Computed values

r²SCAN+rVV10//rev-vdW-DF2 gives the loss of one H atom from adsorbed CH$_{3}$CHCH$_{2}$ to the Mo(321) surface, leaving CH$_{3}$CHCH* and H* (remark: not checked against measurements) a ΔE$_{rxn}$ (species adsorbed separately) of -0.58 eV. rev-vdW-DF2 with spin-orbit coupling predicts that a 5-layer stack of WS2 in AbA CaC AcA BaB AbA stacking (site order: bottom to top, uppercase = anion) (remark: not checked against measurements) has an electrostatic potential offset of layer 2 relative to layer 1 (averaged over each layer's atoms, layers labelled from the bottom) of 67.7 mV, an electrostatic potential offset of layer 3 relative to layer 2 (averaged over each layer's atoms, layers labelled from the bottom) of 0.8 mV, an electrostatic potential offset of layer 4 relative to layer 3 (averaged over each layer's atoms, layers labelled from the bottom) of 60.0 mV and an electrostatic potential offset of layer 5 relative to layer 4 (averaged over each layer's atoms, layers labelled from the bottom) of -8.3 mV. B3LYP-D4/C-PCM gives hydrolytic cleavage of the silicon–oxygen bond of the SiO$_{2}$ model compound Si(OH)$_{3}$-OSi(OH)F$_{2}$ facilitated by aqueous H$_{3}$PO$_{4}$ (3 extra explicit H2O, [etchant] = 1 M, associative pathway) (remark: this method missed its lab check) a rise in G at 25 °C evaluated between the same two points as the ωB97M-V barrier of 87.9 kJ/mol. HSE06 gives a regular O atom near the interface of amorphous Al2O3 on bixbyite In2O3(001) (3.0 Å into the amorphous Al2O3 from interface 1, total charge +1, reaction: O-H → H on another O, sought towards the channel's middle) (remark: one path at one site in one model; not checked against measurements) an activation barrier in the forward direction of 0.27 eV, a reverse barrier of 0.61 eV and an energy difference between final and initial states, E$_{f}$ − E$_{i}$ of -0.33 eV.